Simulation summary

Formula, Symmetry, Method, Result
hexagonal MgZn4As3Br, P63mc, r²SCAN, atomic volume 22 Å³/atom
AlB2-type ThAl2, -, "phonons alone in PBEsol, at 300 K", electronic mean free path ℓ at T = 300 K 27.2 nm
B2 PdAl, Pm-3m, anisotropic Eliashberg theory in PBEsol, superconducting transition temperature from anisotropic Eliashberg theory 0.9 K
PdAu3Zn4, Im-3m, "r2SCAN, from the optical spectrum", Drude plasma energy ħω_p 8.12 eV